Within r²SCAN, with independent particles, monoclinic Sc₂HfN₃ (No. 12) is found to have an extinction coefficient κ of the film at a wavelength of 365 nm of 0.64 and a film refractive index at 365 nm of 2.60. Within r²SCAN+U, orthorhombic MgMnSiO₄ (No. 62) is found to have a calculated Kane energy at the minimum direct band gap of 0.11 eV, a calculated offset of the absorption edge above Eg of 1.06 eV, a birefringence at 589 nm of 0.006 and an optical constant n at 589 nm of 1.77. Within r²SCAN, the tetragonal Fe₅Al₂B (101) surface (No. 140) is found to have a surface energy γ of 1.81 J/m2. trigonal CdMn₂Cl₆ (No. 162) was studied in HSE06 (remark: without spin-orbit coupling), where its minimum vertical separation between the two lowest conduction bands near the CBM (HSE06, up to 5 eV) equals 0.47 eV and its mean intralayer effective mass of electrons with the HSE06 hybrid functional equals 0.499 mₑ. Within PBEsol, monoclinic Ho₅S₇ (No. 12) is found to have a shear modulus μ of 43 GPa and a Young's modulus E of 110 GPa. Within r²SCAN, the (001) surface of Cu6AgGa6 (Immm) is found to have a surface energy γ of 0.90 J/m2. Measurements on CaO (rock-salt, Fm-3m) find a formation enthalpy of -151.9 kcal/mol (298 K). B2 CaO was studied in PBE0, where its enthalpy of formation equals -2.53 eV atom⁻¹. Within HSE06, orthorhombic Ag₂CdGeS₄ (No. 33) is found to have a volume of 23.3 Å³/atom. Within r²SCAN, Sc3VO6 (R-3) is found to have an enthalpy of formation of -3.55 eV atom⁻¹. orthorhombic SbSe₂ (No. 36) was studied in r²SCAN+rVV10, where its volume equals 26.7 Å³/atom. rhombohedral Zn₃BeS₄ (No. 160) was studied in r²SCAN, where its max. principal κL (300 K, BTE, r2SCAN) equals 19.32 W/(m·K) and its κL(isotopically pure)/κL(natural) − 1 (r2SCAN, 300 K) equals 7.0 %. GdMoO4Br (P-1) was studied in r²SCAN (remark: the magnetic order is undecided), where its maximum on-site magnetic moment equals 6.87 Bohr magnetons, its μ0M equals 0.00 T and its energy change from FM to the most stable non-FM ordering equals 0.0 meV per magnetic atom. Within DD-r²SCANH with spin-orbit coupling, monoclinic Bi₄O₅Cl₂ (No. 14) is found to have a smallest vertical gap relative to the band gap Eg, both from DD-r2SCANH of 0.32 eV. The (101) surface of Cd2GeSiAs4 (I-4) was studied in r²SCAN+rVV10, where its surface energy γ equals 0.82 J/m2. Within r²SCAN, the hexagonal BiInO₂ (202̄1) surface (No. 194) is found to have a surface energy γ of 0.83 J/m2. Within r²SCANh, BaSbO2Cl (Cmcm) is found to have a high-frequency dielectric constant of 3.65, a lowest zone-centre optical mode frequency of 86 cm-1 and a highest Γ-point phonon frequency including LO–TO splitting of 637 cm-1. tetragonal SnSe₂ (No. 122) was studied in r²SCAN with the gap of HSE06, with independent particles, where its highest principal refractive index n_max (1310 nm) equals 2.80. Within r²SCAN, hexagonal Ti₂GeN (No. 194) is found to have a superconducting gap variation over the Fermi surface (r2SCAN) of 81 %, a ξ_clean (r²SCAN) of 382 nm, a London magnetic penetration depth of the defect-free crystal from r2SCAN of 46 nm, a twice the first moment of the Eliashberg function α²F(ω) in r2SCAN of 629 meV² and a logarithmic moment ω_log of the Eliashberg spectral function at the r2SCAN level of 27.6 meV. Cu2ZnBr4 (P-42m) was studied in HSE06, where its net magnetization equals 0.00 μB per atom. Within r²SCAN, the tetragonal BaMg₄Si₃ (101) surface (No. 123) is found to have a work function Φ of 2.24 eV. monoclinic Si₂TeS₂ (No. 9) was studied in HSE06, on the structure from r²SCAN+rVV10, of the electrons alone, at long wavelengths, where its HSE06 birefringence equals 0.399 and its HSE06 refractive index equals 2.385. Within r²SCAN+rVV10, orthorhombic Ga₃PSe₃ (No. 31) is found to have a volume of 23.3 Å³/atom. orthorhombic AlAsO₃ (No. 62) was studied in HSE06, where its calculated band-gap energy equals 4.89 eV. orthorhombic Sc₄Pt₂In₅ (No. 55) was studied in r²SCAN, where its shear modulus μ equals 35 GPa and its Young's modulus E equals 92 GPa. luzonite-type In₀.₂₅Ga₀.₇₅P was studied in r²SCAN, where its net magnetization equals 0.00 μB per atom. Within r²SCAN, the tetragonal Ni₃RhAl₄ (103) surface (No. 123) (without spin polarization) is found to have a work function Φ of 4.69 eV. MoNi3 (Pmmn) was studied in r²SCAN, where its calculated band-gap energy equals 0.00 eV. Within r²SCAN, the monoclinic BiSc₆Se₅ (101̄) surface (No. 12) is found to have a surface energy γ of 0.48 J/m2. Within r²SCAN, K2Hg3Ge2Se8 (Aea2) is found to have an enthalpy of formation of -0.61 eV atom⁻¹. The (21-30) surface of Nb2Fe3Co (P63/mmc) was studied in r²SCAN, where its surface energy γ equals 2.75 J/m2. monoclinic Hg₃SbI₂Cl (No. 6) was studied in HSE06, where its assured n-type complexity factor calculated with the HSE06 hybrid functional equals 1.5, its assured electron density-of-states effective mass (HSE06) equals 0.23 mₑ, its minimum vertical separation between the two lowest conduction bands near the CBM (HSE06, up to 5 eV) equals 0.54 eV and its average effective mass of the heavier carrier (HSE06) equals 0.293 mₑ. orthorhombic ScBC (No. 63) was studied in r²SCAN, where its K0 equals 155 GPa.